{"formula": "W2MoS2Se2Te2", "sg": "P3m1", "case": "-3% biaxial strain in the (0001) plane", "xc": "r2SCAN+D3(BJ)", "strain component in the direction normal to (0001) [%]": 1.077}
{"formula": "Sc2SeTe2", "sg": "R3m", "case": "-2.4% biaxial strain in the (0001) plane", "xc": "r2SCAN+rVV10", "strain component in the direction normal to (0001) [%]": 1.394}
{"formula": "Sc3Ni2Cu", "sg": "P-3m1", "case": "-0.8% biaxial strain in the (0001) plane", "xc": "DFT (r2SCAN)", "strain component in the direction normal to (0001) [%]": 0.714}
{"formula": "MgTi3Ru4", "sg": "R-3m", "case": "+2% biaxial strain in the (0001) plane", "xc": "DFT (r2SCAN)", "strain component in the direction normal to (0001) [%]": -1.925}
{"formula": "TiAlO3", "sg": "R-3", "case": "+0.5% biaxial strain in the (0001) plane", "xc": "DFT (r2SCAN)", "strain component in the direction normal to (0001) [%]": -0.371}
{"formula": "GaAl3As4", "sg": "R3m", "case": "-2% biaxial strain in the (0001) plane", "xc": "DFT (PBEsol)", "strain component in the direction normal to (0001) [%]": 1.083}
{"formula": "Ti4GaC3", "sg": "P63/mmc", "case": "+2% biaxial strain in the (0001) plane", "xc": "DFT (r2SCAN)", "strain component in the direction normal to (0001) [%]": -0.969}
{"formula": "Ag7Cu", "sg": "R-3m", "case": "-2% biaxial strain in the (0001) plane", "xc": "DFT (r2SCAN)", "strain component in the direction normal to (0001) [%]": 1.839}